Computed values

r2SCAN+rVV10 predicts that Gd-doped tetragonal (P42/nmc) HfO₂ with Gd on 12.5% of cation sites and compensating vacancies on 3.12% of O sites (film constrained in plane to the (001) net of the polar phase, biaxially strained by 0%, own lowest-energy orientation, alloy modeled by one Hf₂₈Gd₄O₆₂ SQS) (remark: this method missed its lab check; the tetragonal cell is distorted, and is tetragonal only on average) has a mean static relative permittivity at constant strain of 27.7, a static εzz at fixed strain, z along the film normal and the fourfold axis normal to z of 31.6, a smallest eigenvalue of the static εr tensor at zero strain change of 20.0, an intermediate principal value of the clamped static dielectric tensor of 29.7 and a maximum principal static dielectric constant, strain-clamped of 33.4.

PBE0-D3(BJ)//ωB97X-D3(BJ) gives the gas-phase dissociation As(NMe2)3 → As(NMe2)2 + NMe2 (remark: not checked against measurements) a D_0 of 2.31 eV.

r2SCAN meta-GGA predicts that amorphous indium zinc oxide (In:Zn = 1:2 in atomic ratio) with interstitial oxygen (remark: a learned potential made the glass; not checked against measurements, and a related check on crystals missed) has a SD of the (0/-2) CTL over sites of 0.23 eV and a σ[ε(0/-2) − EV] over sites of 0.20 eV.

rev-vdW-DF2 predicts that CH₂NCCH adsorbed on the Ru(101̄1) surface has a change in zero-point energy upon adsorption of 0.05 eV, a net QTAIM charge on the adsorbate of -0.85 e, a ΔΦ upon adsorption (1 adsorbate per 0.93 nm²) of -0.56 eV and a highest harmonic vibrational frequency of the adsorbate of 3116 cm-1.

rev-vdW-DF2//r2SCAN+rVV10 predicts that the removal of one surface atom as TiF4(g) on rearranged form of fluorinated rutile TiO2(110), with terminal F and bridging F, after replacing 5.2 O per nm² by 2 F each (1.15 nm² surface cell) (remark: not checked against measurements; a rebuilt layer, which a real surface needn't reach; an upper bound; sensitive to the slab's thickness) has a ΔE_rem (minimum over sites found, any ligands supplied by the surface) of 0.43 eV.

GGA-PBEsol predicts that the band of the Hf-O stretch of OH bonded to Hf (one mode per cell) at the reacting site after the step O-HfCl3* + H2O → O-HfCl2(OH)* + HCl (earlier: HfCl4 binds at O-H and loses Cl as HCl) on Q³ α-cristobalite SiO₂(101) surface (4.9 SiOH nm⁻²) (cell area 1.6 nm²) (remark: not checked against measurements; the product may have lower forms; less sure, as it couples to atoms that were held; rough, from few k-points) has an IR band intensity per simulation cell (sum over both field directions parallel to the surface) of 210 km/mol.

r2SCAN+rVV10 gives one Bi atom on free-standing single-layer h-BN with an SW (55-77) defect (adatom arriving from the upper side, at its relaxed position) (remark: the atom heals the defect) a net atomic charge of Bi from Bader analysis of 0.03 e, a Hirshfeld-partitioned spin magnetization on Bi of 2.82 Bohr magnetons, a total magnetisation of 3 Bohr magnetons, a closest Bi–N distance of 3.55 Å and a closest Bi–B distance of 3.77 Å.

rev-vdW-DF2//r2SCAN+rVV10 predicts that the reaction F* + H* → HF(g) (recombinative desorption) at an atom of a step's edge and the lower terrace's nearest (C-F and Si-H) on H-covered 4H-SiC(0001) with bilayer steps, apart from the reacting sites (2.62 nm² surface cell) (remark: not checked against measurements) has a reaction energy ΔEr to the isolated products of 2.12 eV, a ΔEr to the adsorbed product state, prior to desorption of 1.89 eV and a desorption energy of the gaseous product of 0.23 eV.

r2SCAN on r2SCAN+rVV10 geometries gives gadolinium substituted on the hafnium site at the 180° domain wall on (110) in ferroelectric Pca2_1 Hf₀.₅Zr₀.₅O₂ (with the tetragonal pattern reversed and the polar layers in register, cations ordered in planes that alternate along c, charge -1, defect at (0.5, 0.5, 0) of the non-polar parent's cell, one defect per 74 Å² of wall) (remark: not checked against measurements; uncorrected for its images' field, which can attract the wall) a binding energy of the defect to the domain wall, positive for attraction of 0.151 eV and an energy difference between the two domains (absolute value) of 0.000 eV.

r2SCAN+rVV10 predicts that the reaction GeH2* → GeH* + H* (decomposition of an adsorbed fragment; the group's H moves to a surface Ge atom that is two bonds from its site) bridging the two atoms of one dimer (Ge and Ge) on otherwise clean Si(001)-2×1, with its top layer of Ge (2.36 nm² cell) (remark: not checked against measurements; a state with two lone dangling bonds may have a lower, spin-polarized form) has a reaction energy ΔE of -0.08 eV.

r2SCAN-D4//ωB97X-D3(BJ) gives gaseous RuMe2⁻ (quartet, anion of: dimethylruthenium) (remark: a ground state's spin is unsure) an electronic energy of the doublet relative to the quartet of -0.07 eV.

r2SCAN meta-GGA gives an O atom (bonded to 2 In and 1 Ga; 2.88 Å from the defect) at interstitial H (charge -1; as a hydroxyl; nearest metals In at 2.7 Å, In at 2.8 Å, Ga at 3.2 Å, In at 3.5 Å and Zn at 3.5 Å) in amorphous InGaZnO4 (cooled at 270 K/ps) (remark: such values missed their lab check; a learned potential made the glass; it may ionize in a larger cell; metals trap two of the electrons, and in HSE06 such forms are almost never as stable as charge +1) a NQCC C_Q for ¹⁷O of 4.79 MHz and an electric field gradient asymmetry parameter of 0.69.